With r2SCAN, we obtain for tetragonal Ir2VGa (I4/mmm, tetragonal) a largest atomic moment of 0.30 μB, a magnetisation of 0.06 T, a size of the spin polarisation at Fermi level of 61 % and a lead of parallel spins over the best other order of 1 meV per magnetic atom.

With r2SCAN, we obtain for rhombohedral CuOsO3 (R-3, rhombohedral) a largest atomic moment of 1.06 μB, a magnetisation of 0.00 T and a lead of parallel spins over the best other order of -65.6 meV per magnetic atom.

Calculations on skutterudite EuRu4P12 with r2SCAN yield a density of 5.87 g/cm³, an energy above competing phases of -5 meV/atom, a cohesive energy of 4.72 eV/atom and a states at Fermi level of 0.21 per eV per atom.

Calculations on hexagonal Ba3(BO3)As (P6_3/mmc, hexagonal) with PBE yield a density of 4.84 g/cm³, an energy above competing phases of -32 meV/atom and a cohesive energy of 5.33 eV/atom.

With r2SCANh, we obtain for orthorhombic BeGa2S4 (Pnma, orthorhombic) a computed band gap of 3.1 eV.

Calculations on orthorhombic BiGa2OF7 (Imm2, orthorhombic) with HSE06 yield a net moment of 0.0 μB/atom.

With r2SCAN+rVV10 with independent particles and HSE06's gap, where absorption reaches 1 per μm, we obtain for monoclinic K3PdP2I (P2_1/m, monoclinic) (gap: HSE06, wavelength: 589, thickness: 500) (remark: by direct transitions alone, 0.46 eV above the indirect gap) a photon energy at which absorption reaches 1 per μm of 2.36 eV.

Calculations on rhombohedral CaN (R-3m, rhombohedral) with HSE06 yield a computed band gap of 0.0 eV.